| formula | space group | case | method | energy of substitution [eV] |
|---|---|---|---|---|
| trigonal In$_{7}$GaSe$_{6}$S$_{2}$ | P3m1, #156 | Pb-for-In substitution (site 2 of 7), 1-in-21 replacement | r²SCAN+D3(BJ) | 1.46 |